Computed values

compound & case & functional & remark & result \\
\hline
nitrided SiO₂ on the (0001) and (000-1) faces of 4H-SiC & Si atom (bonded to 2 O at 1.56 to 1.61 Å, 1 H at 1.65 Å and 1 N at 1.66 Å; 3.0 Å from the defect's centre; 1.4 Å into the amorphous SiO2 from the interface at the Si face (0001) of 4H-SiC) at an O vacancy (charge +2; 2.0 Å into the amorphous SiO2 from the interface at the Si face (0001) of 4H-SiC) in a stack & HSE06 ΔSCF & atoms' shifts narrowly missed their lab check; one small model of the interface; atoms move off their sites; the frozen core made Si's shifts 12% too large in test molecules & defect-induced shift in the Si 2p binding energy of the same atom 0.91 eV \\
Si (silicon) & substitutional germanium atom (Ge(Si)), charge 0, atom: Si with 3 Si at 2.35 Å and 1 Ge at 2.40 Å, 2.4 Å from the defect & HSE06 ΔSCF on r2SCAN geometries & such values missed their lab check; one k-point can split like atoms by about 0.3 eV; the frozen core may make Si's shifts 10 to 20% too large & Si 2p BE shift vs. pristine crystal 0.01 eV \\